{"compound": "Al₂MnSi", "space_group": "P6₃/mmc, #194", "method": "WC", "volume [Å³/atom]": 13.7}